Computed values

1. W2Cr [No. 164]: DFT (r2SCAN) average DOS within approximately ±0.2 eV of the Fermi level 0.802 states/eV per atom